We ran LDA on monoclinic Ge2BiSb3Te8 (Pm) (remark: doubtful: it includes the strain energy of another functional's geometry) and found that its ΔEf is -0.09 eV/atom.
When the (110) face of cubic MnNiAlSi (F-43m) (8.0 Å thick film) is calculated with PBE, the mean distance to the closest neighbouring atom is 2.408 Å, the film thickness measured between the outermost atomic centers is 6.609 Å and the minimum distance between any two atoms is 2.341 Å.
We ran PBE on Se_Cl in trigonal lanthanum chloride (P-3) (1-in-18 replacement) and found that its a-axis lattice constant is 7.691 Å, its unit cell dimension c is 4.378 Å, its mean dopant-site bond length (CN = 11) is 3.359 Å and its ΔV_atom/V_atom is 1.612 %.
When Y3Ti5CdSi6 (P31m) is calculated with PET-OMat-S (machine-learned potential), the cell volume per atom is 21.2 Å³/atom.
We ran PBEsol+D3 on rutile-type calcium bromide (remark: doubtful: it includes the strain energy of another functional's geometry) and found that its ΔEf is -2.27 eV/atom. In the lab, CaBr2 (Pnnm) shows a formation enthalpy of -682.8 kJ/mol.
When Ca_i (q = 0) in monoclinic calcium metavanadate (C2/m) (periodic cell with 27 atoms) is calculated with PW91, the net spin magnetic moment per cell is 2 Bohr magnetons and the largest atomic spin magnetic moment is 0.516 Bohr magnetons.
When a (11-20) film of Al4PAs2Sb (about 8 Å thick (on the ordered crystal's own axes), with Bi for the outermost Sb) is calculated with PBE+D4, the ionization potential (IP) is 5.09 eV.
We ran HSE06@PBE on the (001) face of monoclinic lead metagermanate (C2/m) (13.4 Å thick film) and found that its ionization potential (IP) is 6.22 eV.